crystal  case  method  remark  result
a-SiO2 terminated by OH at an areal density of 4.1 nm⁻²  band of the Hf-N stretch of N bonded to two C and Hf (mixed with the rock of CH3 bonded to N; the higher in wavenumber of 2 such; one mode per cell) at the reacting site before the step O-H* + O-Hf(C5H5)(NMe2)2* → (O)2Hf(C5H5)(NMe2)* + HNMe2 (earlier: HfCp(NMe2)3 binds at O-H and loses NMe2 as HNMe2), cell covering 1.5 square nanometres  rev-vdW-DF2  such values missed their lab check in r2SCAN+rVV10; one small patch, and a learned potential made the glass  harmonic vibrational wavenumber ν̃ 534 cm-1
Si(100)-(2×1) with coadsorbed OH and H (one pair per dimer, all OH along one edge of the dimer row)  band of the antisymmetric C-H stretch of CH3 bonded to C (6 modes per cell) at the reacting site after the step O-H* + Hf(NEtMe)4 → O-Hf(NEtMe)3* + HNEtMe, cell covering 1.2 square nanometres  PBEsol  the product may have lower forms  intensity-weighted ⟨ν̃_harm⟩ 3027 cm-1
β-Si3N4(0001) with NH2 and NH coverages of 6.0 and 6.0 nm⁻²  band of the bend of NH bonded to two Si (the higher in wavenumber of 2 such; 3 modes per cell) at the reacting site after the step N-H* + SiH2I2 → N-SiH2I* + HI, cell covering 1.5 square nanometres  r2SCAN+rVV10  such values missed their lab check in r2SCAN+rVV10; the product may have lower forms  intensity-weighted ⟨ν̃_harm⟩ 1203 cm-1; harmonic frequency with H replaced by D 1023 cm-1